Calculated properties

Task: estimate the DFT-PBEsol result for Ga5N2As3 in No. 5.
Answer: ΔEf -0.28 eV atom⁻¹

Task: estimate the PET-MAD-S 1.6 (machine-learned potential) result for the (11-20) surface of GaAlB2N4 in P3m1 (7.2 Å film).
Answer: surface energy σ 0.88 J m-2

Task: estimate the DFT (LDA) result for MoGeSi in No. 31.
Answer: DOS within ~0.4 eV of EF 0.123 states/eV per atom

Task: estimate the PBE+D3(BJ) result for a sheet of 14H-cadmium iodide in No. 156 (1-layer slab).
Answer: IP 6.28 eV

Q: What does revPBE give for ZrSnTe in No. 129 (remark: doubtful)?
A: The DOS within ~0.4 eV of EF is 0.253 states/eV per atom.

Q: What does DFT-PBE give for Hf-site Ta (Ta_Hf) in FeB-type hafnium monosilicide (substituted fraction x = 1/16)?
A: The substitutional energy is 0.80 eV.

Task: estimate the DFT-PBEsol result for a (100) slab of CsCNS in No. 62 (15.9 Å thick film).
Answer: EA 1.28 eV

Task: estimate the DFT-PBEsol result for a (0001) slab of phenacite-type germanium nitride (7.8 Å thick film).
Answer: calculated lowest direct bandgap 0.628 eV

Q: What does PET-OMat-S (machine-learned potential) give for a (010) slab of HfTiN in No. 65 (3.7 Å thick film)?
A: The surface energy σ is 2.35 J m-2.

Task: estimate the MACE-MPA-0 (machine-learned potential) result for As-site Ge (Ge_As) in chalcopyrite magnesium silicon arsenide (substituted fraction x = 1/16).
Answer: substitutional energy 1.01 eV

Q: What does PBEsol+D3(BJ) give for Si-site B (B_Si) (site 2 of 6) in C2Si3 in No. 8 (dopant: B, 8.33%)?
A: The DOS within ~0.4 eV of EF is 0.035 states/eV per atom.

Task: estimate the DFT-PBEsol result for a (11-20) slab of CdPb in No. 187 (8.5 Å thick film).
Answer: surface energy σ 0.43 J m-2

Task: estimate the r2SCAN0+D4 result for a (010) slab of Cd3ZnO4 in No. 12 (4.9 Å thick film) (remark: doubtful: the step to a band edge, which was taken from another method's bands, may not hold here).
Answer: EA 4.28 eV

Task: estimate the DFT-PBE result for LaB4C2 in No. 38.
Answer: a 3.963 Å, unit cell dimension b 6.005 Å and lattice constant c 5.676 Å

Task: estimate the optB88-vdW result for wurtzite cadmium selenide in No. 186.
Answer: calculated maximum bandgap in the neighbourhood of the Fermi energy 0.544 eV and calculated gap between the highest occupied and lowest unoccupied levels 0.544 eV
As measured, CdSe (P63mc) has a band gap of 1.8 eV (0 K).

Task: estimate the DFT (LDA) result for the (100) surface of PtNi2 in I4/mmm (6.6 Å film) (remark: doubtful: the cell's symmetry or starting geometry may have kept it from a lower structure).
Answer: net magnetization 0.57 Bohr magnetons per atom

Task: estimate the PBE+D3(BJ) result for a sheet of 3R-zinc indium sulfide (1-layer slab).
Answer: ΔEf -0.59 eV atom⁻¹

Q: What does DFT (LDA) give for a neutral O-site vacancy (V_O) (site 2 of 2) in In3GaO6 in No. 146 (40-atom supercell, referenced to the pure elements) (remark: doubtful: it includes the strain energy of another functional's geometry)?
A: The E_form is 4.41 eV.

Task: estimate the PBE+D3(BJ) result for Ba substituting for K (6-fold site) in K3GaO3 in C2/m (1 in 12).
Answer: substitutional energy 0.18 eV

Q: What does SCAN give for a sheet of B2O3 (boron oxide) in No. 167 (1-layer slab) (remark: doubtful: it includes the strain energy of another functional's geometry)?
A: The ΔEf is -2.55 eV atom⁻¹.

Task: estimate the DFT-PBEsol result for a (100) slab of RuRh in No. 5 (5.7 Å thick film).
Answer: surface energy σ 3.15 J m-2

Q: What does DFT-PBE give for CsKMnH6 in No. 216?
A: The maximum spin magnetic moment on a single atom is 2.335 Bohr magnetons.

Q: What does DFT (r2SCAN) give for Ru-site Cu (Cu_Ru) (site 3 of 3) in Ru5Pt in No. 187 ((0001)-oriented, in-plane biaxial strain of +1.5%, 1 of 20 sites doped)?
A: The DOS within ~0.4 eV of EF is 1.024 states/eV per atom.

Task: estimate the PBE+D3 result for a (110) slab of orthorhombic tridymite (silica) in No. 20 (4.4 Å thick film) (remark: doubtful: it includes the strain energy of another functional's geometry).
Answer: surface energy σ 0.69 J m-2
Experimentally, SiO2 (amorphous) has a mean surface energy of 0.259 J/m² (296 K, heat of solution).

Q: What does DFT (LDA) give for a neutral Mo antisite on the Te site (Mo_Te) in Mo2S3Te in No. 156 (24-atom supercell, referenced to the pure elements) (remark: doubtful: it includes the strain energy of another functional's geometry)?
A: The E_form is 4.31 eV.

Task: estimate the PET-OMat-S (machine-learned potential) result for a (111) slab of MgIn3 in No. 221 (8.0 Å thick film).
Answer: surface energy σ 0.34 J m-2

Task: estimate the optB88-vdW result for the (100) surface of tetragonal WSi2 in I4/mmm (8.1 Å film).
Answer: E_vac − EF 4.91 eV
In the lab, WSi2 (I4/mmm) shows a work function of 4.62 eV.

Task: estimate the DFT-PBE result for Zn-site Li (Li_Zn) in Mg3ZnO4 in No. 65 (substituted fraction x = 1/4).
Answer: substitutional energy 0.25 eV

Q: What does SevenNet-l3i5 (machine-learned potential) give for a (10-11) slab of α-alumina in No. 167 (7.9 Å thick film)?
A: The surface energy σ is 1.94 J m-2.
In experiments on Al2O3 (R-3c), the mean surface energy is 1 J/m² (from equilibrium with liquid nickel, sessile drop).

Q: What does DFT (LDA) give for C substituting for N in TiN in P63/mmc (1 in 18)?
A: The DOS within ~0.4 eV of EF is 0.358 states/eV per atom.

Task: estimate the DFT (LDA) result for LaSbTe in No. 129 (remark: doubtful: it includes the strain energy of another functional's geometry).
Answer: ΔEf -1.28 eV atom⁻¹

Q: What does DFT (r2SCAN) give for a (010) slab of W5Mo in No. 65 (4.5 Å thick film)?
A: The DOS within ~0.2 eV of EF is 0.945 states/eV per atom.